Simulation summary

Within PET-OMat-S (machine-learned potential), PtPdSn (space group C2/m) is found to have a volume of 17.6 Å³/atom.

monoclinic InGa3P4 (space group Pm) (external pressure of 6 GPa) was studied in r2SCAN+D3(BJ)-ATM, where its volume equals 20.0 Å³/atom.

Within PET-OMAD-S (machine-learned potential), trigonal CsTl2I3 (space group P-3m1) is found to have a volume of 44.9 Å³/atom.

Within HSE, rhombohedral Mg2CoZn3 (space group R-3m) is found to have a volume of 15.2 Å³/atom.

Within optB88-vdW, trigonal Sn2PtSSe5 (space group P3m1) (external pressure of 2 GPa) is found to have a volume of 23.6 Å³/atom.

Within MACE-MPA-0 (machine-learned potential), CdSnSiO5 (space group C2/c) (at 16 GPa) is found to have a volume of 11.3 Å³/atom.

Within rev-vdW-DF2, SrY2F8 (space group C2/m) (-0.5% uniaxial strain along [001]) is found to have a volume of 13.4 Å³/atom.

Within GGA-PBEsol, BaHgBiH (space group P4/nmm) is found to have a volume of 24.7 Å³/atom.